1. AlGaIn2Sb4 as modeled: VASP (mBJ) log10 of the direct electron Auger coefficient Cn -29.48 cm⁶/s, log10 of the direct hole Auger coefficient Cp -29.26 cm⁶/s, height of the lowest X or L valley -0.00209 eV
2. Ga2AsSb at +1.7% strain: golden rule with model ε(q) on k·p from HSE with spin-orbit coupling, exact exchange interpolated by composition log10 of the direct electron Auger coefficient Cn -28.87 cm⁶/s, log10 of the direct hole Auger coefficient Cp -28.59 cm⁶/s
3. Ga3InAs4 at +1.7% strain: VASP (HSE06, coarse mesh) log10 of the direct electron Auger coefficient Cn -29.94 cm⁶/s, log10 of the direct hole Auger coefficient Cp -27.86 cm⁶/s, height of the lowest X or L valley 0.590 eV
4. Ga2In2As3Sb at −2% strain: VASP (mBJ) log10 of the direct electron Auger coefficient Cn -27.50 cm⁶/s, log10 of the direct hole Auger coefficient Cp -27.07 cm⁶/s, height of the lowest X or L valley 0.421 eV
5. AlIn3As4 at a strain of +1.35%: VASP (HSE06, coarse mesh) log10 of the direct electron Auger coefficient Cn -29.95 cm⁶/s, log10 of the direct hole Auger coefficient Cp -28.38 cm⁶/s, height of the lowest X or L valley 0.821 eV
6. In4As3P at a strain of +0.5%: golden rule with model ε(q) on k·p from HSE with spin-orbit coupling, exact exchange interpolated by composition log10 of the direct electron Auger coefficient Cn -28.10 cm⁶/s, log10 of the direct hole Auger coefficient Cp -27.61 cm⁶/s
7. AlIn3Sb4 as modeled: VASP (HSE06, coarse mesh) log10 of the direct electron Auger coefficient Cn -29.50 cm⁶/s, log10 of the direct hole Auger coefficient Cp -29.16 cm⁶/s, height of the lowest X or L valley 0.380 eV
8. In4AsP3 at a strain of +1.75%: VASP (mBJ) log10 of the direct electron Auger coefficient Cn -30.39 cm⁶/s, height of the lowest X or L valley 0.784 eV
9. GaInAsSb at −2% strain: golden rule with model ε(q) on k·p from HSE with spin-orbit coupling, exact exchange interpolated by composition log10 of the direct electron Auger coefficient Cn -25.65 cm⁶/s, log10 of the direct hole Auger coefficient Cp -27.32 cm⁶/s
10. GaSb at a strain of +1.5%: golden rule with model ε(q) on k·p from HSE with spin-orbit coupling, exact exchange interpolated by composition log10 of the direct electron Auger coefficient Cn -28.91 cm⁶/s, log10 of the direct hole Auger coefficient Cp -28.76 cm⁶/s
11. In4P3Sb at a strain of −2%: golden rule with model ε(q) on k·p from HSE with spin-orbit coupling, exact exchange interpolated by composition log10 of the direct electron Auger coefficient Cn -29.65 cm⁶/s, log10 of the direct hole Auger coefficient Cp -27.58 cm⁶/s
12. In4AsP2Sb at a strain of −2%: VASP (mBJ) log10 of the direct electron Auger coefficient Cn -28.96 cm⁶/s, log10 of the direct hole Auger coefficient Cp -28.17 cm⁶/s, height of the lowest X or L valley 0.686 eV
13. In2AsP at −2% strain: golden rule with model ε(q) on k·p from HSE with spin-orbit coupling, exact exchange interpolated by composition log10 of the direct electron Auger coefficient Cn -30.04 cm⁶/s
14. Ga2In2As3P at a strain of +1.9%: golden rule with model ε(q) on k·p from HSE with spin-orbit coupling, exact exchange interpolated by composition log10 of the direct electron Auger coefficient Cn -29.96 cm⁶/s, log10 of the direct hole Auger coefficient Cp -28.33 cm⁶/s
15. Ga3InAsSb3 at a strain of −2%: VASP (mBJ) log10 of the direct electron Auger coefficient Cn -27.80 cm⁶/s, log10 of the direct hole Auger coefficient Cp -26.72 cm⁶/s, height of the lowest X or L valley -0.100 eV
16. GaIn3As3Sb at a strain of −1%: golden rule with model ε(q) on k·p from HSE with spin-orbit coupling, exact exchange interpolated by composition log10 of the direct electron Auger coefficient Cn -26.33 cm⁶/s, log10 of the direct hole Auger coefficient Cp -26.28 cm⁶/s